Computed values

At the HISS level, a defect pair of a substitutional silicon impurity at the hafnium site and a substitutional carbon impurity at the oxygen site in m-HfO2 (O site, CN = 4 (Hf), d_avg = 2.20 Å, M = 1 μB (q = -1), 0 μB (q = -2)) (remark: one charge is never the lowest (negative U); the host also self-traps holes; such barriers missed their lab check, and real ones can be far lower) shows an E_b (Marcus), hole capture, q = -2 of 1.88 eV.
According to DFT-HSE06, Zr on Si's site next to interstitial H in α-quartz SiO2 (P3221) (net spin 0 μB at charge +1 and 1 μB at charge 0) (remark: one charge is never the lowest (negative U); such barriers missed their lab check, and real ones can be far lower) has a Marcus barrier height for electron trapping at the defect with charge +1 of 0.12 eV.
At the DFT-r2SCAN level, a defect pair of a nickel interstitial defect and a substitutional selenium dopant in Si (spin-polarized, total moment 0 μB at charge state +2 and 1 μB at charge state +1) (remark: such barriers missed their lab check, and real ones can be far lower) shows a Marcus barrier height for electron trapping at the defect with charge +2 of 1.96 eV, a classical hole-capture energy barrier from the crossing of the configuration-coordinate curves, initial charge +1 of 0.04 eV and an E_b (Marcus), hole capture, q = +1 of 0.04 eV.
At the DFT-HSE06 level, a defect pair of an oxygen monovacancy and a substitutional carbon impurity at the oxygen site in β-Ga2O3 (O sites with 4 Ga ligands, mean bond length 2.01 Å, and 3 Ga ligands, mean bond length 1.87 Å, net spin moment 1 μB when the charge is -1 and 0 μB when it is -2, metastable geometry at charge -1) (remark: one charge is never the lowest (negative U); the carrier changes its orbital on the way; the host also self-traps holes; such barriers missed their lab check, and real ones can be far lower) shows an E_b (Marcus), hole capture, q = -2 of 0.85 eV.
According to DFT-HSE06, Fe on Ga's site next to interstitial H in wurtzite GaN (P63mc) (net spin 5 μB at charge +1 and 4 μB at charge 0, in a metastable form at charge +1) (remark: the carrier changes its orbital on the way; one vibration describes it poorly; such barriers missed their lab check, and real ones can be far lower) has a Marcus barrier height for electron trapping at the defect with charge +1 of 0.36 eV, a classical hole-capture energy barrier from the crossing of the configuration-coordinate curves, initial charge 0 of 0.26 eV and an E_b (Marcus), hole capture, q = 0 of 0.00 eV.
According to DFT-r2SCAN, a substitutional technetium impurity at the zirconium site in monoclinic ZrO2 (P21/c) (overall spin moment 2 μB when the defect charge is -3, 1 μB when it is -4, metastable arrangement when it is -4) (remark: one charge is never the lowest (negative U); the spin is unsure; one charge would lose its carrier to a band; the host also self-traps holes; from an extrapolated curve; such barriers missed their lab check, and real ones can be far lower) has an E_b (Marcus), hole capture, q = -4 of 2.38 eV.
At the DD-r2SCAN level, a substitutional nitrogen impurity at the oxygen site in hexagonal La2O3 (overall spin moment 0 μB when the defect charge is +1, 1 μB when it is 0, metastable arrangement when it is +1) (remark: one charge is never the lowest (negative U); a lower electronic state was found; the carrier changes its orbital on the way; one vibration describes it poorly; such barriers missed their lab check, and real ones can be far lower) shows a Marcus barrier height for electron trapping at the defect with charge +1 of 0.07 eV.
At the DFT-HSE06 level, a substitutional boron impurity at the silicon site in 3C-SiC (spin-polarized, total moment 1 μB at charge state 0 and 0 μB at charge state -1) (remark: from an extrapolated curve; such barriers missed their lab check, and real ones can be far lower) shows a Marcus barrier height for electron trapping at the defect with charge 0 of 0.23 eV, a classical hole-capture energy barrier from the crossing of the configuration-coordinate curves, initial charge -1 of 0.04 eV and an E_b (Marcus), hole capture, q = -1 of 0.07 eV.